Calculated properties

formula; symmetry; method; result
RbNaSi2H6; Cm, monoclinic; DFT (r2SCAN); energy above competing phases 19 meV/atom
CsRhAuAs; P4/nmm; DFT (r2SCAN); "energy above competing phases 39 meV/atom; states at Fermi level 0.27 per eV per atom"
KNaAg2(CO3)2; Cm; DFT (r2SCAN); energy above competing phases 37 meV/atom
Mg(OH)2; Fdd2; vdW-DF-cx; energy above competing phases 33 meV/atom
Ba2Sr2As2Te; R-3m, rhombohedral; r²SCAN+rVV10; energy above competing phases 4 meV/atom
Hf3Ti2Ni4Ir11; P4/mmm, tetragonal; DFT (r2SCAN); "energy above competing phases 5 meV/atom; states at Fermi level 0.57 per eV per atom"
FeRhO3; R-3, rhombohedral; r²SCAN+rVV10; energy above competing phases 52 meV/atom
Cs4Pb2Sn3; P21, monoclinic; DFT (r2SCAN); energy above competing phases 51 meV/atom
La2Al2I; P63/mmc, hexagonal; DFT (PBE); "energy above competing phases -35 meV/atom; cohesive energy 4.13 eV/atom; states at Fermi level 0.41 per eV per atom"
Rb3NiO3; Amm2, orthorhombic; DFT (r2SCAN); energy above competing phases 45 meV/atom
CuBeS2; P-4m2, tetragonal; r²SCAN+rVV10; "energy above competing phases 33 meV/atom; states at Fermi level 0.39 per eV per atom"
Cs2NaP; P63/mmc, hexagonal; r²SCAN+rVV10; energy above competing phases 2 meV/atom
Mn2N; P4/nmm; DFT (r2SCAN); "energy above competing phases -2 meV/atom; states at Fermi level 0.30 per eV per atom"
Ca2Hf3Ta2O13; P1, triclinic; DFT (r2SCAN); "energy above competing phases 55 meV/atom; cohesive energy 7.29 eV/atom"
CoFeSiO4; Imma, orthorhombic; r²SCAN+U; energy above competing phases 17 meV/atom
Fe2CoSi; P4/nmm, tetragonal; DFT (r2SCAN); "energy above competing phases -3 meV/atom; states at Fermi level 0.55 per eV per atom"